First-principles data

At the ωB97X-D3(BJ) level, the gas-phase abstraction Al(CH3CH(CH3)O)(CH3)2 + Br → Al(CH3CH(CH3)O)(CH2)(CH3) + HBr shows an activation entropy at 298 K and 1 bar (from separated reactants, doublet path) of -122.2 J/(mol K) and a zero-point contribution to the activation enthalpy (from separated reactants, doublet path) of -15.1 kJ/mol.

At the HSE06 on r2SCAN geometries level, an O atom (bonded to 2 In and 1 Zn; 2.76 Å from the defect) at interstitial H (charge -1; as a hydroxyl; nearest metals Zn at 2.5 Å, Zn at 2.5 Å, Zn at 2.7 Å, Ga at 2.8 Å and In at 3.1 Å) in a-InGaZnO (In:Ga:Zn = 1:1:2) (remark: such values missed their lab check; a learned potential made the glass; it may ionize in a larger cell; metals trap two of the electrons, and in HSE06 such forms are almost never as stable as charge +1; includes a lasting rearrangement of the glass) shows a quadrupole coupling C_Q of ¹⁷O of 4.28 MHz.